Calculated properties

## hydroxylated (101) surface of α-cristobalite SiO2 with 4.9 single silanol groups nm⁻², etch step (*O)3SiF + HF(g) + HF(g) → (*O)2SiF2 + *OH + HF(g) (HF breaking the Si-O back bond, with a second HF as the proton's relay), simulation cell with a 1.63 nm² cross-section parallel to the surface
transition-state theory on ωB97M-V//r2SCAN+rVV10 results
remark: r2SCAN+rVV10 missed its lab check on barriers
log10 of the rate constant of crossing the barrier in s⁻¹ (from the adsorbed state, 25 °C): -12.3
log10 of the rate constant of crossing the barrier in s⁻¹ (from the adsorbed state, 250 °C): -1.9
log10 of the rate constant of crossing the barrier in s⁻¹ (from the adsorbed state, 600 °C): 3.6

## H/Ge(110) surface, H-covered everywhere but the reaction site, reaction SnH3* + H* → SnH2* + H2(g) (elimination from an adsorbed fragment; the group's H leaves with the other site's H) at two bonded surface atoms (Ge-SnH3 and Ge-H), cell cross-section 1.36 nm² parallel to the surface
transition-state theory on RPBE//r2SCAN+rVV10 results
remark: not checked against measurements
log10 of the rate constant of crossing the barrier in s⁻¹ (300 °C): 2.1
log10 of the rate constant of crossing the barrier in s⁻¹ (400 °C): 3.7
log10 of the rate constant of crossing the barrier in s⁻¹ (500 °C): 4.9